hexagonal MoP (molybdenum phosphide) in #187, free-standing 1.12 nm thick (10-10) film, 8 atomic planes, asymmetric terminations, P-terminated upper surface with an ordered array of 9.7 F adatoms per nm², 300 K, current parallel to [0001] by RPBE on rescaled r²SCAN geometries (remark: not checked against measurements) -> G_ball/W 7.49 G₀/nm, Sharvin conductance per unit area 0.515 ×10¹⁵ S/m², area-normalized ballistic conductance relative to bulk 0.699, (σ/τ)/(σ/τ)_bulk at equal constant τ 0.407, fraction of the adsorbate-free film's ballistic conductance along the same lattice direction 0.888
tetragonal NbAs (niobium arsenide) in #109, free-standing 1.18 nm thick (001) film, thickness: 8 atomic layers, termination: asymmetric (Nb on top), top-side adsorbate: ordered Cl at 8.3 atoms/nm², temperature: 300 K, transport axis: in-plane <100> with the higher conductance by RPBE on rescaled r²SCAN geometries (remark: not checked against measurements) -> G_ball/W 7.41 G₀/nm, Sharvin conductance per unit area 0.484 ×10¹⁵ S/m², area-normalized ballistic conductance relative to bulk 9.04, (σ/τ)/(σ/τ)_bulk at equal constant τ 7.36, fraction of the adsorbate-free film's ballistic conductance along the same lattice direction 1.56
cubic CoSi (cobalt monosilicide) in #198, free-standing 1.24 nm thick (110) film, 24-atomic-layer slab, Si-terminated on both sides, each cut 0.58 Å above the next Co/Si layer, transport along [001] at 300 K by PBEsol on rescaled r²SCAN geometries (remark: not checked against measurements; functionals differ widely on its moments) -> Sharvin conductance per width GSh/W at a Fermi-level offset of -0.2 eV 4.59 G₀/nm, Sharvin conductance per width GSh/W at a Fermi-level offset of -0.1 eV 4.62 G₀/nm, Sharvin conductance per width GSh/W at a Fermi-level offset of +0.1 eV 4.44 G₀/nm, Sharvin conductance per width GSh/W at a Fermi-level offset of +0.2 eV 3.53 G₀/nm
hexagonal TaN (tantalum nitride) in #187, free-standing 1.01 nm thick (0001) film, 7 atomic layers thick, Ta-terminated top and bottom, current in the [11̄00] direction at 300 K by PBEsol + non-self-consistent spin-orbit coupling on rescaled r²SCAN geometries (remark: not checked against measurements; functionals differ widely on its moments) -> G_ball/W 8.18 G₀/nm, Sharvin conductance per unit area 0.630 ×10¹⁵ S/m², area-normalized ballistic conductance relative to bulk 33.3, (σ/τ)/(σ/τ)_bulk at equal constant τ 32.5